| Crystal | Space group | Method | Result |
|---|---|---|---|
| Mg-Co compound MgCo₈ | I4/mmm | r2SCAN meta-GGA | worst-axis ρ0λ 13.8 ×10⁻¹⁶ Ω m²; spin polarisation of the current 61 % |
| Y₄AgTeSe₂ | P2/m | r2SCAN+rVV10 | worst-axis ρ0λ 28.5 ×10⁻¹⁶ Ω m² |
| MnTi3S6 | P-31c | r2SCAN meta-GGA | worst-axis ρ0λ 90.0 ×10⁻¹⁶ Ω m²; spin polarisation of the current -61 % |
| Mg₂PtSi (magnesium platinum silicide) | P6₃/mmc | r2SCAN meta-GGA | worst-axis ρ0λ 55.7 ×10⁻¹⁶ Ω m² |